* InP, indium-site erbium: r²SCAN+rVV10 net atomic charge of Er from Bader analysis, defect charge state 0 1.76 e
* wurtzite GaN in P63mc, Er on Ga's site: r²SCAN net atomic charge of Er from Bader analysis, defect charge state 0 1.91 e